Simulation summary

| compound | theory | remark | log10 of the forward rate constant in s⁻¹ (200 °C) | log10 of the forward rate constant in s⁻¹ (300 °C) | log10 of the forward rate constant in s⁻¹ (400 °C) | log10 of the reaction probability per collision from the gas (300 °C) |
|---|---|---|---|---|---|---|
| C–SiH3 bond scission in cyclo[C(CH2CH3)(SiH3)CHCHCHCH]* giving (EtCp)* + SiH3* on Ni/Si-terminated NiSi(010) (lattice axes b < a < c) | harmonic transition-state theory on rev-vdW-DF2 | this method missed its lab check on barriers | 0.0 | 2.4 | 4.1 | 0.0 |